DFT results

We ran optB88-vdW//rev-vdW-DF2 on the reaction CH2CCHC* → CHCCHC* + H* on Rh(100) (remark: not checked against measurements) and found that its reaction energy (each species adsorbed separately) is -0.37 eV. When a Ga atom (bonded to 5 O; 3.26 Å from the defect) at interstitial H (charge -1; as H on metal; nearest metals Ga at 1.7 Å, Ga at 1.9 Å, Ga at 2.7 Å, Ga at 3.3 Å and Ga at 3.4 Å) in a-Ga-Zn-O (cation ratio Ga:Zn = 5:1) is calculated with r²SCAN (remark: such values missed their lab check; a learned potential made the glass; usually not the lowest form at this charge), the quadrupole coupling C_Q of ⁷¹Ga is -8.8 MHz and the field-gradient asymmetry η is 0.75. We ran LAK on r²SCAN geometries on an In atom (bonded to 5 O; to 6 O without the defect; 3.83 Å from the defect) at an O vacancy holding one H (charge -1; as H on metal; the missing O was bonded to 1 In and 2 Ga; nearest metals Ga at 1.7 Å, In at 2.0 Å, Ga at 3.0 Å, Ga at 3.5 Å and Ga at 3.5 Å) in a-In-Ga-O (cation ratio In:Ga = 1:1) (remark: such values missed their lab check, which had only other elements; a learned potential made the glass; it may ionize in a larger cell; metals trap two of the electrons, and in HSE06 such forms are almost never as stable as charge +1; includes a lasting rearrangement of the glass) and found that its quadrupole coupling C_Q of ¹¹⁵In is 341 MHz. We ran rev-vdW-DF2 on the conversion of Ru(acac)2(CO)2* to co-adsorbed Ru(acac)(CO)2* and acac* on Ru(0001) covered beforehand with 4.4 C2H5 per nm² (1.59 nm² cell, acac: acetylacetonate) (remark: the layer rearranges into a higher form than its reference, and a lower one may exist; the search may have missed a lower arrangement of the layer; a lower path may have been missed) and found that its Ru-O distance in the transition state (breaking bond) is 2.86 Å, its magnitude of the transition state's imaginary frequency (rigid slab) is 66 cm-1, its net Bader charge on the adsorbate in the transition state is -1.47 e and its zero-point correction to the forward barrier is -0.04 eV.